We ran hybrid DFT (HSE06) on Al_Si in beta-Si₃N₄ (charge 0, spin 1/2, about Cs symmetry, nucleus: Si with 4 N at 1.72 to 1.74 Å, 4.31 Å from the atom with the most spin, mean of 2 alike) and found that its local spin population from Voronoi analysis is 0.000 electrons.